O4TeZn (P2/c) / r²SCAN / density 6.38 g/cm^3 / E_hull (compound itself excluded from the hull) -19 meV per atom / cohesive energy 3.77 eV atom⁻¹
AsCu3S3Se (Cm) / r²SCAN / density 4.83 g/cm^3 / E_hull (compound itself excluded from the hull) 33 meV per atom / DOS(EF) 0.09 per eV per atom
AsSb3Te3 (R3m) / r²SCAN / density 6.21 g/cm^3 / E_hull (compound itself excluded from the hull) 35 meV per atom / cohesive energy 2.52 eV atom⁻¹
Pd8Ga2P (C2/m) / r²SCAN / density 10.39 g/cm^3 / E_hull (compound itself excluded from the hull) 24 meV per atom / cohesive energy 4.34 eV atom⁻¹ / DOS(EF) 0.30 per eV per atom
Bi3Sc4Se (R-3m) / r²SCAN / density 7.26 g/cm^3 / E_hull (compound itself excluded from the hull) 40 meV per atom / cohesive energy 4.24 eV atom⁻¹ / DOS(EF) 0.29 per eV per atom
Mg5S4Se (R-3m) / r2SCAN+rVV10 / density 3.04 g/cm^3 / E_hull (compound itself excluded from the hull) 8 meV per atom / cohesive energy 4.05 eV atom⁻¹
Cu4GeSn (P-6m2) / r²SCAN / density 8.49 g/cm^3 / E_hull (compound itself excluded from the hull) 214 meV per atom / cohesive energy 3.57 eV atom⁻¹ / DOS(EF) 0.29 per eV per atom
AlCuSeTe (Cc) / r²SCAN / density 5.07 g/cm^3 / E_hull (compound itself excluded from the hull) 16 meV per atom / cohesive energy 3.65 eV atom⁻¹
CGaTi6 (R-3) / GGA-PBEsol / density 5.07 g/cm^3 / E_hull (compound itself excluded from the hull) 95 meV per atom / DOS(EF) 1.08 per eV per atom
Ba2Ge3Pd (Fmmm) / r²SCAN / density 6.10 g/cm^3 / E_hull (compound itself excluded from the hull) -10 meV per atom / cohesive energy 4.04 eV atom⁻¹ / DOS(EF) 0.54 per eV per atom
CuGdMg2 (Cmcm) / r²SCAN / density 5.14 g/cm^3 / E_hull (compound itself excluded from the hull) 8 meV per atom / cohesive energy 2.98 eV atom⁻¹ / DOS(EF) 0.51 per eV per atom
famatinite-type Ga3InP4 (I-42m) / r²SCAN / density 4.32 g/cm^3 / E_hull (compound itself excluded from the hull) 15 meV per atom / cohesive energy 3.53 eV atom⁻¹
AsHgLiO4 (C2) / r²SCAN / density 5.60 g/cm^3 / cohesive energy 3.67 eV atom⁻¹
MgCl2·2H2O (C2/m) / r2SCAN+rVV10 / density 1.99 g/cm^3 / E_hull (compound itself excluded from the hull) -5 meV per atom / cohesive energy 3.68 eV atom⁻¹
Chevrel-phase Mo6Se8Tl / r²SCAN / density 7.01 g/cm^3 / E_hull (compound itself excluded from the hull) 44 meV per atom / cohesive energy 4.34 eV atom⁻¹ / DOS(EF) 0.59 per eV per atom
NaNpO4 (Cmmm) / r²SCAN / density 6.30 g/cm^3 / E_hull (compound itself excluded from the hull) 68 meV per atom / cohesive energy 5.34 eV atom⁻¹